{"formula": "chlorine-terminated silicon (100) in the 2×1 reconstruction (one Cl at each end of every dimer)", "case": "one impact of a neutral 25 eV Ar atom, incident along the normal, on a line that passes 1.91 Å from Si 1.2 Å below the top and 0.14 Å from Si 2.5 Å below the top, slab at 0 K", "xc": "r²SCAN molecular dynamics", "remark": "the slab is thin for this impact; one trajectory, not a mean", "largest depth attained by Ar along the inward normal from the uppermost host atom (negative above it) [Å]": 4.11}
{"formula": "wurtzite GaN", "sg": "P6_3mc, hexagonal", "case": "Fe at an interstitial site, charge +1, spin 3/2, about C3v symmetry, nucleus: Ga with 4 N at 1.94 to 1.95 Å, 3.83 Å from the atom with the most spin, mean of 3 alike", "xc": "HSE06", "remark": "the isotropic part lacks core polarization", "A_iso(⁶⁹Ga) [MHz]": -0.43, "⁶⁹Ga anisotropic hyperfine parameter b (A∥ = a + 2b) [MHz]": 0.33}
{"formula": "amorphous HfO2 with 6.7 OH per nm²", "case": "reaction O-[C3H9Si]* + HfCp2Cl2 → O-Hf(C5H5)2Cl* + [C3H9Si]Cl (HfCp2Cl2 = dichlorobis(cyclopentadienyl)hafnium) at a full inhibitor layer of (dimethylamino)trimethylsilane (bound by SiMe3(NMe2) + H* → SiC3H9* + C2H7N; 2.5 per nm²), less one molecule per cell,, 1.19 nm² cell", "xc": "r²SCAN+rVV10", "remark": "not checked against measurements; one patch of a glass that a learned potential made", "ETS relative to the separated reactants [eV]": 1.82, "reaction barrier from the adsorbed state [eV]": 2.88, "energy change of reaction from isolated reactants to adsorbed products [eV]": -0.67, "overall reaction energy, separated reactants to separated products [eV]": -0.01}
{"formula": "AlH3(N(CH3)3) adsorbed on Mo(110)", "xc": "optB88-vdW//rev-vdW-DF2", "remark": "the same calculation in rev-vdW-DF2 missed its lab check; some starts fell apart, so it may be short-lived", "chemisorption or physisorption energy (negative if bound) [eV]": -3.43, "E_f (vs. Al(s), CH4(g), NH3(g), H2(g)) [eV]": -1.04}